formula & symmetry & method & remark & formation enthalpy [eV per atom] \\
\hline
YScGaN3 & P3m1 & r²SCAN & doubtful: it includes the strain energy of another functional's geometry & -1.4 \\
hexagonal KMnCO3F & P-6m2 & LDA & not the ground state & -1.9 \\
Sr2RuSnO6 & P4/mcc & PBE & - & -2.1 \\
tetragonal Ti2MnFe intermetallic & P4/mmm & SevenNet-l3i5 (machine-learned potential) & - & -0.5 \\
GaBSb2 & P-6m2 & PBE & doubtful: it includes the strain energy of another functional's geometry & 0.8 \\
monoclinic ordered Cd0.6Zn0.4Se0.8Te0.2 & Cm & PET-OMat-S (machine-learned potential) & - & -0.6 \\
orthorhombic Na3AlCSe & Ima2 & SevenNet-0+D3(BJ) (machine-learned potential) & - & -0.2 \\
hexagonal potassium sodium sulfide (K5NaS3) & P-62m & PBEsol & doubtful: it includes the strain energy of another functional's geometry & -0.9 \\
rhombohedral ordered In0.5Al0.5ScSe3 & R3 & PBEsol & - & -1.1 \\
tetragonal ordered Si2.5Ge0.5C2 & I-4 & rev-vdW-DF2 & - & 0.1 \\
tetragonal ordered LaAl0.5Ga0.5O3 & P4/mmm & LDA & doubtful: it includes the strain energy of another functional's geometry & -3.3 \\
GaAl2N3 & P63mc & LDA & - & -1.4 \\